compound  symmetry  case  functional  remark  result
germanium selenide (GeSe)  R-3m  sheet, number of layers: 4  r2SCAN+rVV10  -  cleaving energy 0.28 J/m^2
TaNb3Zn12  P-6m2  -  DFT (PBEsol)  doubtful: the cell and its end members may not have kept one structure  enthalpy of mixing ΔH_mix from the P-6m2 end members TaZn3 and NbZn3 0.765 meV per atom